{"compound": "a 3-atom Cu cluster on Si(100)-(2×1), with one OH and one H on each dimer, and every OH on the same side of the row", "system": "lowest form found, unreacted with the surface", "method": "r2SCAN+rVV10", "remark": "this method missed its lab check; an atom lies within the surface; rests on an intact structure that is metastable against reacting with the surface; the flat form isn't level", "energy per atom relative to the bulk metal [eV]": 1.44, "binding energy per atom against free atoms (positive if bound) [eV]": 2.69}
{"compound": "a 3-atom Ta cluster on bare monoclinic HfO2(-111)", "system": "lowest form found, unreacted with the surface", "method": "r2SCAN+rVV10", "remark": "this method missed its lab check", "energy per atom relative to the bulk metal [eV]": 2.74, "binding energy per atom against free atoms (positive if bound) [eV]": 5.56}
{"compound": "a 4-atom W cluster on β-Si3N4(10-10) with 4.5 NH2 and 4.5 NH per nm²", "system": "lowest form found, unreacted with the surface", "method": "rev-vdW-DF2", "remark": "the same calculation in r2SCAN+rVV10 missed its lab check; rests on an intact structure that is metastable against reacting with the surface", "energy per atom relative to the bulk metal [eV]": 3.68, "binding energy per atom against free atoms (positive if bound) [eV]": 5.05, "energy to split into adsorbed clusters of 2 and 2 atoms [eV]": 5.19}
{"compound": "a 3-atom Au cluster on a free monolayer of MoS2, with one top S in 16 missing", "system": "lowest form found, unreacted with the surface", "method": "DFT (PBEsol)", "remark": "the same calculation in r2SCAN+rVV10 missed its lab check", "energy per atom relative to the bulk metal [eV]": 0.96, "binding energy per atom against free atoms (positive if bound) [eV]": 2.78}
{"compound": "molybdenum cluster (n = 5) on a bare TiN(111) substrate with an titanium-terminated surface", "system": "putative global minimum, unreacted with the surface", "method": "DFT (PBEsol)", "remark": "the same calculation in r2SCAN+rVV10 missed its lab check; includes a change of the slab's own moment; the slab's magnetism may be an artefact", "energy per atom relative to the bulk metal [eV]": 1.01, "binding energy per atom against free atoms (positive if bound) [eV]": 6.11, "energy to split into adsorbed clusters of 3 and 2 atoms [eV]": 1.12}
{"compound": "a 2-atom Co cluster on θ-TaN(0001), with a full layer of NH in the places of the next N", "system": "lowest form found, unreacted with the surface", "method": "r2SCAN+rVV10", "remark": "this method missed its lab check; rests on an intact structure that is metastable against reacting with the surface; the program warned about an electronic state; the slab's magnetism may be an artefact; an idealized termination; the reference is hcp Co, though this method puts fcc lower", "energy per atom relative to the bulk metal [eV]": 2.32}
{"compound": "cluster of 2 Mo atoms on α-cristobalite SiO2(101) terminated by 2.4 OSi(CH3)3 and 2.4 OH groups per square nanometer", "system": "putative global minimum, unreacted with the surface", "method": "rev-vdW-DF2", "remark": "the same calculation in r2SCAN+rVV10 missed its lab check; may include a change of the surface itself; an atom lies within the surface; rests on an intact structure that is metastable against reacting with the surface", "energy per atom relative to the bulk metal [eV]": 4.13, "binding energy per atom against free atoms (positive if bound) [eV]": 2.63}
{"compound": "3-atom palladium cluster on the (0001) surface of ruthenium", "system": "putative global minimum, unreacted with the surface", "method": "r2SCAN+rVV10", "remark": "this method missed its lab check; this method wrongly makes the bulk metal magnetic", "energy per atom relative to the bulk metal [eV]": 0.12}